bixbyite In2O3 [No. 206], C_O, charge +4, atom: In with 4 O at 2.06 to 2.18 Å and 1 C at 2.28 Å, 2.3 Å from the defect by r2SCAN (remark: metastable, as the same atoms form a lower defect) => Bader charge of In (ground state) 1.81 e, change in the Bader charge of In (from the perfect crystal) -0.13 e
ZnGaInO4 [No. 10], Ti_Ga, net charge +1, row-wise ordering of Ga and Zn atoms by r2SCAN => Bader charge of In (one atom 3.6 Å from the defect's centre) 1.94 e, Bader charge of O (mean over 2 atoms 3.9 Å from the defect's centre) -1.30 e
InP, O_P, q = +1 by r2SCAN => Bader charge of In (mean over 4 atoms 2.3 Å from the defect's centre) 0.95 e, Bader charge of P (mean over 11 atoms 4.1 Å from the defect's centre) -0.82 e